First-principles data

[DFT-r2SCAN] Cd2AlTaO6 in R-3, no. 148: mass density = 8.00 g/cc, ΔE vs. competing phases = 16 meV per atom, cohesion energy = 5.51 eV atom⁻¹
[r2SCAN+rVV10] NaLiMg4Al10Te20 in I-4, no. 82: mass density = 4.22 g/cc, ΔE vs. competing phases = 19 meV per atom, cohesion energy = 3.41 eV atom⁻¹
[DFT-r2SCAN] IrAlSi in Cmce: mass density = 9.20 g/cc, ΔE vs. competing phases = -61 meV per atom, cohesion energy = 5.93 eV atom⁻¹
[DFT-r2SCAN] Ba9MnSn8Ge9 in R3m, no. 160: mass density = 5.61 g/cc, ΔE vs. competing phases = 43 meV per atom, cohesion energy = 3.66 eV atom⁻¹
[r2SCAN+rVV10] BaPdGa6 in P4/mmm, no. 123: mass density = 6.90 g/cc, ΔE vs. competing phases = -5 meV per atom, cohesion energy = 3.62 eV atom⁻¹, density of states at the Fermi level = 0.28 per eV per atom
[DFT-r2SCAN] Co3IrPt4 in P-3m1, no. 164: mass density = 17.25 g/cc, ΔE vs. competing phases = 86 meV per atom, cohesion energy = 5.55 eV atom⁻¹, density of states at the Fermi level = 0.67 per eV per atom
[DFT-r2SCAN] Hf2In2N in R-3m, no. 166: mass density = 10.64 g/cc, ΔE vs. competing phases = 39 meV per atom, cohesion energy = 5.36 eV atom⁻¹, density of states at the Fermi level = 0.41 per eV per atom
[DFT-r2SCAN] Zr3Ti6SbO20 in P1: mass density = 5.10 g/cc, ΔE vs. competing phases = 22 meV per atom, cohesion energy = 6.73 eV atom⁻¹
[r2SCAN+rVV10] KSrSb in F-43m: mass density = 3.27 g/cc, ΔE vs. competing phases = 81 meV per atom, cohesion energy = 2.80 eV atom⁻¹
[DFT-r2SCAN] barium monoxide in P4/nmm, no. 129: mass density = 6.21 g/cc, ΔE vs. competing phases = 110 meV per atom, cohesion energy = 5.09 eV atom⁻¹; vs experiment: BaO (Fm-3m): density 5.992 g/cm³, cohesive energy 233.3 kcal/mol (experimental atomization energy per formula unit)
[r2SCAN+rVV10] samarium pyrogermanate in Fd-3m, no. 227: mass density = 7.33 g/cc, ΔE vs. competing phases = 7 meV per atom
[r2SCAN+rVV10] LiGaO2 in Pnma: mass density = 5.28 g/cc, cohesion energy = 4.76 eV atom⁻¹; vs experiment: LiGaO2 (orthorhombic, class 2mm, Pna21): density 4.19 g/cm³